DFT results

Within PET-OMat-S+D3(BJ) (machine-learned potential), ZrSnSe4 [P-3m1, no. 164] (+2% biaxial strain in the (0001) plane) is found to have a strain energy of 8.424 meV atom⁻¹ and a mean in-plane stress (negative in compression) of 2.492 GPa.